Computed values

compound; symmetry; case; theory; remark; result
clean Ru(0001); -; ordered monolayer of the amine C6H7N (R-NH2 → RNH2*, R = phenyl), packing density 4.54 molecules/nm², 2 per supercell; BEEF-vdW on rev-vdW-DF2 geometries; "not checked against measurements; not every molecule is bonded to the surface"; reaction energy per molecule relative to the uncoated surface and gas-phase molecules (negative = favorable) -0.66 eV
IGZO; No. 160; Cr atom occupying a Zn lattice site (Cr_Zn), ordered cell, defect charge +2, 2S = 2; PBEsol; its small supercell probably lowers the symmetry; "interatomic separation r(Cr-O) for the 3 O atoms closest to Cr 1.80 Å; Cr–O bond-stretching force constant (3 nearest O neighbours) 14.0 eV/Å²; 4th shortest Cr–O interatomic distance 1.89 Å; bond-stretching force constant k between Cr and its 4th closest O atom 6.0 eV/Å²; 5th shortest Cr–O interatomic distance 2.15 Å; bond-stretching force constant k between Cr and its 5th closest O atom -0.3 eV/Å²"
α-cristobalite SiO2(101) with 4.9 Si-CH3 per nm²; -; F atom (bonded to Si of the surface) of reacted WF6 (split into CH3F5W (with CH3 from the slab, with no bond to the surface) and F (on Si)), coverage 0.61 per nm²; PBEsol ΔSCF on r²SCAN+rVV10 geometries; "its lab check passed, but had no case like this; other products may be lower"; F 1s XPS binding energy referred to the vacuum level of the surface before adsorption and calibrated to a single measured peak 691.60 eV
titanium disilicide; No. 70; Ti excess of 0.2 at.%, cell axes labeled in order of increasing length; RPBE + transition-state theory with r²SCAN vibrations; "the same calculation in r2SCAN missed its lab check on diffusion in compounds; leaves out a mechanism that could be faster; a lower path may exist"; "Arrhenius activation energy of the c-axis mass-transport diffusion coefficient of complete formula units (not a tracer coefficient) at 300 °C 3.18 eV; log10 Dc of whole formula units (Dc in cm²/s, net transport along c, not tracer) at 100 °C -43.9; log10 Dc of whole formula units (Dc in cm²/s, net transport along c, not tracer) at 300 °C -29.0; log10 Dc of whole formula units (Dc in cm²/s, net transport along c, not tracer) at 400 °C -24.8"